Simulation summary

[r²SCAN+rVV10] K3Y3PuS8 [R-3m]: m* of holes parallel to the (001) plane = 1.5 m_0, effective hole mass along the crystallographic c axis = 9.9 m_0
[r²SCAN+rVV10] C4H14Na2O9S4 [Pc, #7]: effective hole mass along the crystallographic c axis = 6.8 m_0
[r²SCAN+rVV10] C13H7Cl3O3 [P-1, #2]: mh* along [1−10] = 4.6 m_0, effective mass of holes in a direction inclined at 26° to [110] = 7.0 m_0
[r²SCAN] Li6NBrCl2 [C2/m, #12]: hole effective mass at 3° from the a axis = 2.4 m_0, hole effective mass mh* at 3° from the (001) normal = 20 m_0, b-axis hole effective mass = 38 m_0
[r²SCAN+rVV10] C11H11F2NO3 [P21, #4]: hole mass along the a-axis = 1.6 m_0
[r²SCAN] BaEr4Si5O17 [P21/m, #11]: effective mass of holes in a direction inclined at 12° to [10−1] = 11 m_0, mh* along [101] = 18 m_0, b-axis hole effective mass = 20 m_0
[r²SCAN] Cu4ZrSe4 [I-42m, #121]: m* of holes parallel to the (001) plane = 1.4 m_0, effective hole mass along the crystallographic c axis = 1.9 m_0
[r²SCAN] MnScGaS4 [Pnma, #62]: b-axis hole effective mass = 0.82 m_0, effective hole mass along the crystallographic c axis = 5.0 m_0, hole mass along the a-axis = 5.6 m_0
[r²SCAN+rVV10] TlZrS2Cl [P21/m, #11]: hole mass along the a-axis = 0.45 m_0, b-axis hole effective mass = 0.96 m_0, effective hole mass along the ab-plane normal = 12 m_0
[r²SCAN+rVV10] Tl2BiInBr6 [R3, #146]: m* of holes parallel to the (001) plane = 0.63 m_0, effective hole mass along the crystallographic c axis = 0.89 m_0
[r²SCAN] LaTmS3 [P21/m, #11]: effective mass of holes at 17° to the bc-plane normal = 0.44 m_0, b-axis hole effective mass = 1.1 m_0, hole eff. mass (17° from c) = 1.6 m_0
[r²SCAN] Cs2AlPu3O12 [R-3m, #166]: m* of holes parallel to the (001) plane = 31 m_0
[r²SCAN] FrTaTeO6 [P312, #149]: m* of holes parallel to the (001) plane = 3.8 m_0, effective hole mass along the crystallographic c axis = 1.1 m_0
[r²SCAN+rVV10] SrAsSe3 [P21/c, #14]: effective mass of holes in a direction inclined at 18° to [101] = 0.94 m_0, effective mass of holes in a direction inclined at 15° to [10−1] = 2.4 m_0, b-axis hole effective mass = 3.9 m_0
[r²SCAN+U+rVV10] Rb2MnBr4 [I4/mmm]: m* of holes parallel to the (001) plane = 4.2 m_0, effective hole mass along the crystallographic c axis = 2.0 m_0
[r²SCAN+rVV10] NiGa2Se4 [P-3m1, #164]: m* of holes parallel to the (001) plane = 2.8 m_0, effective hole mass along the crystallographic c axis = 10 m_0
[r²SCAN+rVV10] Ba6AsP2N [P21/c, #14]: b-axis hole effective mass = 0.87 m_0, hole mass along the a-axis = 1.1 m_0, effective hole mass along the ab-plane normal = 12 m_0
[r²SCAN+U+rVV10] NaTlV2Cl8 [R-3, #148]: m* of holes parallel to the (001) plane = 13 m_0, effective hole mass along the crystallographic c axis = 12 m_0
[r²SCAN+rVV10] C10H18O7 [P21, #4]: b-axis hole effective mass = 14 m_0, hole mass along the a-axis = 36 m_0
[r²SCAN] Cu15Ta3Nb2S20 [P-42m, #111]: m* of holes parallel to the (001) plane = 0.98 m_0, effective hole mass along the crystallographic c axis = 1.1 m_0
[r²SCAN] GdY3O6 [C2, #5]: hole effective mass perpendicular to the bc plane = 4.5 m_0, b-axis hole effective mass = 5.8 m_0, effective hole mass along the crystallographic c axis = 9.6 m_0
[r²SCAN+rVV10] CsCmTe2 [P63/mmc, #194]: m* of holes parallel to the (001) plane = 0.51 m_0
[r²SCAN+rVV10] Tl3CeBi3S8 [R-3m, #166]: m* of holes parallel to the (001) plane = 0.36 m_0, effective hole mass along the crystallographic c axis = 0.60 m_0
[r²SCAN+rVV10] Rb2K3NaCl6 [C2/m, #12]: mh* along [101] = 4.3 m_0, b-axis hole effective mass = 4.6 m_0, mh* along [10−1] = 5.8 m_0
[r²SCAN+U] BaMoF6 [P-1, #2]: effective mass of holes in a direction inclined at 21° to [111] = 16 m_0, effective mass of holes in a direction inclined at 15° to [10−1] = 21 m_0, effective mass of holes at 19° to the b-axis = 48 m_0
[r²SCAN] KLi2RhF6 [C2/c, #15]: hole effective mass mh* at 4° from the (001) normal = 34 m_0
[r²SCAN+rVV10] NH4In(HPO3)2 [P63mc, #186]: m* of holes parallel to the (001) plane = 1.6 m_0
[r²SCAN+U] Mn2(CO3)3 (manganic carbonate) [P1, #1]: effective mass of holes at 10° to the b-axis = 2.5 m_0, hole effective mass mh* at 14° from the (001) normal = 8.6 m_0, effective mass of holes at 13° to the bc-plane normal = 30 m_0
[r²SCAN+U] Fe7O2F14 [P-1, #2]: hole effective mass at 7° from the a axis = 37 m_0
[r²SCAN+rVV10] C18H14N2O [C2/c, #15]: effective hole mass along the ab-plane normal = 6.2 m_0, hole mass along the a-axis = 29 m_0, b-axis hole effective mass = 31 m_0
[r²SCAN] Y3CuSiSe7 [P63, #173]: m* of holes parallel to the (001) plane = 0.81 m_0, effective hole mass along the crystallographic c axis = 3.9 m_0
[r²SCAN] Na5OsO6 [C2/m, #12]: b-axis hole effective mass = 3.5 m_0, effective mass of holes at 6° to the bc-plane normal = 6.1 m_0, hole eff. mass (6° from c) = 24 m_0